First-principles data

PbSeSnTe (P4/nmm, no. 129), (001) biaxial strain, ε = -1.5%; r2SCAN+rVV10; spectral reflectance at 589 nm: 55.88 %; n at 193 nm: 1.128; imaginary part of the refractive index at 193 nm: 1.622
Zr-Pd compound ZrPd<sub>8</sub> (I4/mmm, no. 139); EAM (force field); bulk modulus K: 152 GPa
Sr<sub>3</sub>ZnO<sub>4</sub> (strontium zinc oxide) (Amm2, no. 38); G0W0+BSE; spectral reflectance at 589 nm: 11.75 %; n at 589 nm: 2.043
Mn-Co compound Mn<sub>3</sub>Co<sub>5</sub> (Pmm2, no. 25), +4.5% biaxial (001) strain at constant perpendicular cell length; GGA-PBEsol (remark: doubtful); total magnetic moment per atom: 0.40 μB per atom
SiSe2 (Ibam), at 4 GPa; rev-vdW-DF2; median photon energy of the optical transitions: 5.229 eV
In<sub>2</sub>SSe (R3m, no. 160); PBEsol+D3; lowest optical phonon frequency at Γ (imaginary shown as negative): 42.36 1/cm
Br<sub>2</sub>H<sub>4</sub>NiO<sub>2</sub> (C2/m, no. 12); GGA-PBEsol; average distance from the Ni site to its 2 nearest neighbors: 1.994 Å
Al<sub>2</sub>InN<sub>7</sub>Sb<sub>4</sub> (R3m, no. 160); PET-OMAD-S (machine-learned potential); formation energy per atom: 0.10 eV/atom